Simulation summary

H⁻ + Zn(SH)⁺ ion-pair channel of gas-phase ZnH(SH) under electron impact / B2GP-PLYP-D3(BJ)//ωB97X-D3(BJ) (remark: not checked against measurements) / minimum energy thermochemically required for the reaction at 0 K 10.85 eV
monoclinic P21/c HfO2 with 12.5% cation-site Fe doping and 3.12% of O sites vacant for charge compensation, zero external stress, random alloy modelled by one Hf28Fe4O62 SQS / r2SCAN+rVV10 / effective CN of Fe 5.1 / d_mean(Fe), bond length 1.995 Å / effective CN of Hf 6.5 / d_mean(Hf), bond length 2.116 Å / effective CN of O 3.3 / d_mean(O), bond length 2.103 Å
HfO2/SiO2 on Si(110), O atom (bonded to 1 H at 0.97 Å and 2 Hf at 2.08 to 2.10 Å; bonded to the added H; 1.6 Å into the amorphous HfO2 from the SiO2/HfO2 interface nearest the channel's lower face) at interstitial H (charge +1; 1.0 Å into the amorphous HfO2 from the SiO2/HfO2 interface nearest the channel's lower face) in a stack / HSE06 ΔSCF (remark: atoms' shifts narrowly missed their lab check; one small model of the interface; includes this model's interface dipole) / shift in the oxygen 1s binding energy from its average in the interior of the amorphous SiO2 on the channel's upper face in the structure without the defect 0.54 eV
Mg at the Rh(111)/α-quartz SiO2(0001) coincidence interface with O-terminated SiO2, area per solute 0.81 nm², supercell with 13:4 surface cells, rotation angle 13.9°, in-plane strains in SiO2 of -1.5% and -1.5% / r2SCAN (remark: this method missed its lab check; an idealized interface, with no sites tried inside the SiO2; a lower, rearranged form isn't counted; the host has moments that may be an artifact; the fracture surfaces are metastable; the bare oxygen-rich face may have a lower form) / change in ideal work of separation per segregant atom, Rice-Wang thermodynamic model, segregant on the Rh fracture surface (negative if embrittling) 1.08 eV / segregation-induced change in ideal work of fracture per unit area, solute ending up on the Rh fracture surface 0.21 J m⁻²
amorphous oxide with a metal composition of In:Ga:Zn = 1:4:1, O atom (bonded to 1 In and 2 Ga; 3.33 Å from the defect) at an O vacancy (charge 0; the missing O was bonded to 1 In and 2 Ga; nearest metals Ga at 1.6 Å, Ga at 1.7 Å, In at 2.0 Å, Ga at 3.0 Å and Ga at 3.3 Å) / r2SCAN (remark: such values missed their lab check; a learned potential made the glass) / ¹⁷O quadrupole coupling C_Q (eQV_zz/h) 5.00 MHz / quadrupole asymmetry parameter η 0.47
gas-phase reaction GaMe2(NEt2) → GaMe(NEt2) + Me / a collision-limit estimate on PBE0-D3(BJ) (remark: not checked against measurements) / upper-bound log10 k(p→∞) at 200 °C, with k in s⁻¹ -15.9 / upper-bound log10 k(p→∞) at 300 °C, with k in s⁻¹ -9.8 / upper-bound log10 k(p→∞) at 400 °C, with k in s⁻¹ -5.6
TiO2/SnO2 superlattice (rutile phase, (101) stacking), 1/1 cation-layer stacking, stress-free Pc structure, axes of the ideal rutile cell / PBEsol (remark: the same calculation in r2SCAN+rVV10 missed its lab check; the cell is polar, so this may be a frozen ferroelectric's response; undoped rutile TiO2 comes out much too soft) / soft-mode frequency (E ∥ a) 156 cm-1 / soft phonon frequency for polarization along b 109 cm-1 / polar soft-mode frequency ω_SM along c 340 cm-1 / Δε_soft/ε_ion along a 0.12 / soft-mode fraction of the ionic dielectric constant along b 0.22 / soft-mode fraction of the ionic dielectric constant along c 0.54
NH2/NH-terminated amorphous Si3N4 (4.3 NH2/nm², 4.3 NH/nm²), AlCl3 adsorbed, supercell area of 1.16 nm² / HSE06-D3(BJ)//r2SCAN+rVV10 (remark: not checked against measurements; one patch of a glass that a learned potential made; the slab has a lower form) / molecular adsorption energy (negative if bound) -2.74 eV
gas-phase dissociation GeMe2I2 → GeMe2I + I / B2GP-PLYP-D3(BJ)//ωB97X-D3(BJ) (remark: not checked against measurements) / bond dissociation energy at 0 K 2.95 eV
non-crystalline Al2O3 with 7.2 surface OH groups per square nanometer, 1-octanethiol adsorbed, supercell area of 2.22 nm² / r2SCAN+rVV10 (remark: not checked against measurements; one patch of a glass that a learned potential made; the slab has a lower form) / molecular adsorption energy (negative if bound) -1.32 eV
LaCl2(NH3)⁺ formation from gas-phase LaCl3(NH3) (e⁻ + LaCl3(NH3) → LaCl2(NH3)⁺ + Cl + 2e⁻) / CCSD(T)//ωB97X-D3(BJ) (remark: not checked against measurements) / minimum energy thermochemically required for the reaction at 0 K 10.73 eV
one Pt adatom on free-standing monolayer 1H-MoS2 with two S vacancies, one per face at the closest possible separation, under 6% biaxial tensile strain, at the energy maximum along the penetration reaction coordinate / r2SCAN+rVV10 / out-of-plane distance from the center plane of the sheet 0.47 Å / QTAIM charge of Pt -0.81 e / nearest-neighbor Pt–Mo distance 2.40 Å / ΔE_def(sheet) 0.62 eV